DFT results

| formula | system | theory | remark | energy barrier for migration in three dimensions [eV] |
|---|---|---|---|---|
| AlN | diffusion of the Zr_Al-V_Al complex, 2- charge state | RPA+ on r²SCAN's orbitals | this method missed its lab check | 3.06 |